{"formula": "HgSnAsSb", "sg": "I212121", "xc": "PET-OMAD-S (machine-learned potential)", "remark": "metallic, and in good metals electrons carry most of the heat; the lattice part leaves out scattering by electrons, so may be too high", "lowest optical phonon at the zone centre (negative if imaginary) [cm⁻¹]": 22.37, "mean lattice thermal conductivity at 300 K [W/(m K)]": 0.698, "mean lattice thermal conductivity at 300 K with a single isotope of each element [W/(m K)]": 0.700}
{"formula": "Sn₂GeSi₇", "sg": "No. 44", "xc": "PBEsol", "bulk modulus [GPa]": 77}
{"formula": "PbSi4C4Sn", "sg": "P3m1", "case": "on the lattice of GeSi4C4Sn", "xc": "r2SCAN", "density of states within about 0.2 eV of the Fermi level [states/eV per atom]": 0.313}
{"formula": "CdSiN₂", "sg": "No. 122", "case": "external pressure of 8 GPa", "xc": "HSE06", "volume [Å³/atom]": 11.3}